Computed values

Y3Ru2Zn (P4/mmm), (110) surface, 9.6 Å film
functional: optB86b-vdW
remark: doubtful
DOS within ~0.2 eV of E$_F$: 0.817 states/eV per atom

ordered Ti$_3$Mo$_{1.5}$W$_{0.5}$Rh (I4mm)
functional: LDA
remark: doubtful: it includes the strain energy of another functional's geometry
formation enthalpy: -0.35 eV/atom

Ni$_3$Al(001) surface (Pmmn), 8.6 Å thick layer
functional: HSEsol
theoretical bandgap energy: 0.00 eV
measured: bulk Ni3Al (Cu3Au type, Pm-3m): band gap 0 eV (a metal, no gap)

Y$_6$In$_2$CO (Fm$\bar{3}$m), point defect N$_\text{O}$, 1 in every 4 substituted
functional: HSE06
substitution energy: 2.16 eV

Ga$_3$Al$_2$BAs$_6$ (P1), point defect Ge$_\text{Al}$ (site 1 of 2), 1 in every 4 substituted
functional: HSE06
theoretical widest gap in the density of states around E$_F$: 0.586 eV
theoretical HOMO-LUMO gap: 0.000 eV

Ta$_2$BP (P6$_3$/mmc)
functional: r²SCAN
lattice constant a: 3.336 Å
unit-cell edge length c: 11.59 Å
density ρ: 12.00 g/cm^3
nearest-neighbor distance averaged over all atoms: 2.347 Å
minimum nearest-neighbour distance: 2.276 Å

Ca$_3$Mg$_2$In$_2$(100) surface (Immm), 9.3 Å thick layer
functional: HSE12s
theoretical bandgap energy: 0.00 eV

ScNi4Cu (F-43m), neutral Cu-on-Ni antisite, 24-atom cell
functional: r²SCAN
DOS within ~0.4 eV of E$_F$: 0.870 states/eV per atom

Ga$_3$Al$_4$As$_7$ (Imm2), point defect V$_\text{Al}$ (q = 0) (site 2 of 2), 28-atom simulation cell
functional: r²SCAN
remark: doubtful: the moment doesn't fit the electron count, so bands are partly filled on this k-mesh
theoretical widest gap in the density of states around E$_F$: 1.134 eV
theoretical HOMO-LUMO gap: 0.000 eV

RbHgBr$_3$(001) surface (C2/m), 20.4 Å thick layer
functional: PBEsol
electron affinity χ: 4.03 eV

Y2C (Fd-3m)
functional: HSE06
theoretical bandgap energy: 0.00 eV
measured: Y2C (R-3m): band gap 0 eV (metallic, no gap)

ZrCu$_4$Zn (F$\bar{4}$3m), point defect V$_\text{Zr}$ (q = 0), 24-atom simulation cell
functional: LDA
DOS within ~0.4 eV of E$_F$: 0.483 states/eV per atom

Fe2CoPdNi2 (C2/m), (100) surface, 3.8 Å film
functional: PBEsol
nearest-neighbor distance averaged over all atoms: 2.350 Å
height difference between the highest and lowest nuclei in the film: 2.299 Å
minimum nearest-neighbour distance: 2.295 Å

Ca$_3$IrSn$_3$(001) surface (C2/m), 14.3 Å thick layer
functional: HSE06
remark: doubtful: it includes the strain energy of another functional's geometry
surface energy γ: 0.75 J m⁻²

stannite Cu2CdSnSe4 (I-42m), Si substituting for Se, 1 in 16
functional: rev-vdW-DF2
remark: doubtful: it includes the strain energy of another functional's geometry
substitution energy: 2.09 eV

PdSeO$_3$ (C2/m), atomically thin sheet, 1-layer
functional: HISS
electron effective mass: 0.76 m₀

HfAg4Zn5 (P4/mmm), (110) surface, 6.5 Å film
functional: r2SCAN+D3(BJ)-ATM
vacuum work function: 4.37 eV

Mg$_2$GeO$_4$(001) surface (Fddd), 8.1 Å thick layer
functional: HSE06
IP: 7.73 eV

YPSe$_4$ (P$\bar{1}$)
functional: r2SCAN+D3(BJ)
theoretical bandgap energy: 1.49 eV

α-cristobalite BeF$_2$(001) surface, 6.6 Å thick layer
functional: PBEsol
theoretical lowest direct band-gap energy E$_{dir}$: 7.042 eV

V$_3$Mn$_2$Fe (P4/mmm)
functional: PBEsol
formation enthalpy: -0.28 eV/atom

Ag2HfCl6, Zn substituting for Ag in a sheet, 1 in 8
functional: BEEF-vdW
remark: doubtful: it includes the strain energy of another functional's geometry
substitution energy: 0.58 eV

Hf2Cr3Al (R-3m), neutral Al-on-Hf antisite, 24-atom cell
functional: r²SCAN
DOS within ~0.4 eV of E$_F$: 0.979 states/eV per atom

Cs$_2$CoS$_2$F (P$\bar{3}$m1), point defect V$_\text{S}$ (q = 0), 24-site supercell, all Δμ = 0 relative to the elemental phases
functional: PBEsol
remark: doubtful
defect formation energy: 2.16 eV

ilmenite-type ZnSiO3 (R-3), Rh substituting for Si, 1 in 8
functional: r2SCAN+D3(BJ)-ATM
substitution energy: 6.99 eV

Ba$_4$SnS$_5$ (I4/m)
functional: SCAN
remark: doubtful
electron effective mass: 0.30 m₀

Ca$_2$MgTeS$_2$ (Immm)
functional: r²SCAN
formation enthalpy: -1.90 eV/atom

Pt$_3$Au$_2$ (P$\bar{3}$m1)
functional: PBEsol
DOS within ~0.4 eV of E$_F$: 0.958 states/eV per atom

Ta$_5$TiC$_5$Si (Cm), point defect H$_\text{i}$ (q = 0), 36-atom simulation cell
functional: PBEsol+DMFT
largest long-lived d-shell local moment in the paramagnetic state: 0.046 μB
instantaneous d-shell moment (maximum over sites): 1.521 μB

Mg$_3$Hf$_3$Zr (P6$_3$/m)
functional: MS2
DOS within ~0.4 eV of E$_F$: 0.835 states/eV per atom

Li₂Te₃U (C2/m), (010) facet, 12.7 Å thin film
functional: r²SCAN
remark: doubtful: it includes the strain energy of another functional's geometry
surface energy γ: 0.58 J m⁻²

LaZnAl (Pnma), point defect O$_\text{i}$ (q = 0), 24-atom simulation cell
functional: vdW-DF3-opt1
DOS within ~0.4 eV of E$_F$: 0.541 states/eV per atom